Simulation summary

At the r2SCAN meta-GGA level, ZrPtSn in P-62m, #189 (remark: doubtful: the average over energy may be far from the value at the Fermi level itself, and can even change the other way) shows a N(E) within ~0.2 eV of EF of 0.532 states/eV per atom.
According to r2SCAN meta-GGA, SnTiTe4 in P2/m, #10 (at 1.5 GPa) has a theoretical band gap Eg of 0.00 eV.
At the HSE06 hybrid DFT level, Cs2Ag2HfSe4 in C222, #21 shows a theoretical band gap Eg of 2.66 eV.
According to GGA-PBEsol, AgCu2AsSe4 in Pmn21 has a volume per atom of 22.2 Å^3/atom.
At the rev-vdW-DF2 level, ZrRh2Zn in Fm-3m, #225 (lattice parameters set to TiRh2Zn values) shows a N(E) within ~0.2 eV of EF of 0.203 states/eV per atom and an average electron speed at the Fermi level of 5.216 10⁵ m/s.
According to r2SCAN meta-GGA, AgInGeO4 in I-4, #82 has an enthalpy of formation of -1.37 eV/atom.
According to GGA-PBEsol, Bi2InSe4Cl in C2/m has an a of 12.78 Å, a b lattice parameter of 4.039 Å, a c lattice constant of 8.758 Å, a crystal density of 7.205 g/cm³, a mean nearest-neighbour distance of 2.803 Å and an interaxial angle β in the conventional cell of 115.6 deg.
According to TASK, K6OTe2 in P-3m1, #164 has a theoretical band gap Eg of 4.20 eV.
According to r2SCAN meta-GGA, Ag2ScBSe4 in I-4, #82 has a volume per atom of 23.3 Å^3/atom.
According to r2SCAN meta-GGA, Y4CS3 in I4/mmm has an enthalpy of formation of -1.93 eV/atom.
According to r2SCAN meta-GGA, YHf2Rh3 in P4/mmm, #123 has an a of 3.229 Å, a c lattice constant of 10.53 Å, a crystal density of 11.42 g/cm³ and a mean nearest-neighbour distance of 2.803 Å.
At the CHGNet 0.3.0 (machine-learned potential) level, Hf2ZnN in P6_3/mmc, #194 shows a volume per atom of 15.7 Å^3/atom.
At the GGA-PBEsol level, Hf4Pt4ZnHg3 in P-1, #2 shows a compression modulus of 169 GPa.
At the MGGAC level, Ga3N2Sb in Cm, #8 shows a N(E) within ~0.4 eV of EF of 0.155 states/eV per atom.
According to HSE06 hybrid DFT, Mn5HgS2Te4 in P3m1, #156 (remark: not the ground state) has a theoretical band gap Eg of 0.90 eV.
At the r2SCAN+D3(BJ) level, SnCl3 in C2/m, #12 (at 2 GPa) (remark: doubtful: the cells may differ in a second way, such as a distortion that only some of them made, so their differences needn't come from the stated change) shows a lowest zone-center optical phonon frequency (negative if imaginary) of 29.29 cm^-1.
At the GGA-PBEsol level, Cs3H2F in Immm shows a theoretical minimum direct energy gap of 2.661 eV.
At the r2SCAN+D3(BJ) level, Sc2Ge in P-3m1, #164 shows a N(E) within ~0.2 eV of EF of 0.994 states/eV per atom and an average electron speed at the Fermi level of 2.075 10⁵ m/s.
According to HSEsol, ZnGa2O4 in Imma has a theoretical minimum direct energy gap of 3.248 eV.
At the r2SCAN meta-GGA level, TaCo2B2 in I4/mmm, #139 shows an a of 3.353 Å, a c lattice constant of 8.423 Å, a crystal density of 11.23 g/cm³, a mean nearest-neighbour distance of 2.065 Å, a minimum first-shell coordination distance d_min of Ta of 2.543 Å and a first-shell Ta bond distance (max.) of 2.692 Å.
At the DFT-LDA level, TaSnSe2 in P-6m2, #187 (uniaxial [1-100] strain of -2.25%) shows a theoretical band gap Eg of 0.00 eV.
At the GAM level, pyrite-type MgO2 (-3% isotropic strain within the (001) plane) shows a volume per atom of 9.4 Å^3/atom.
At the r2SCAN+SOC level, SrLaSbS in R3m, #160 (lattice parameters set to SrLaAsS values) shows a theoretical band gap Eg of 0.00 eV.
According to HSEsol, CsK2ScP2O8 in P-3m1, #164 has a theoretical band gap Eg of 6.24 eV.